First-principles data

HSE06 with independent particles, at long wavelengths predicts that triclinic C7H2N2S2F3 in P-1 (wavelength: 589) has a static refractive index (HSE06, independent-particle approximation) of 2.01 and a static-limit birefringence Δn(0) at the HSE06 independent-particle level of 0.133.

HSE06 with independent particles, at long wavelengths predicts that chalcopyrite zinc silicon arsenide in I-42d (wavelength: 445) has a static refractive index (HSE06, independent-particle approximation) of 3.09 and a static-limit birefringence Δn(0) at the HSE06 independent-particle level of 0.018. Measurements on it find a refractive index of 3.19 (chalcopyrite, at 10600 nm).